First-principles data

| crystal | space group | case | method | remark | highest zone-center phonon [cm⁻¹] |
|---|---|---|---|---|---|
| Mg3HgO4 | Pmmm | - | DFT (LDA) | without LO-TO splitting | 589 |
| tetragonal Ti3Ni2Ga | P4/mmm | - | MACE-MPA-0 (machine-learned potential) | without LO-TO splitting | 258 |
| tetragonal BaIrGe | P4/nmm | (001) plane strained biaxially by +1.5% | DFT-r2SCAN | doubtful: it relaxed to a cell whose proportions differ from the given one's by over 8%; without LO-TO splitting | 230 |
| rhombohedral Pb3MgS2Se2 | R-3m | - | DFT-r2SCAN | without LO-TO splitting | 250 |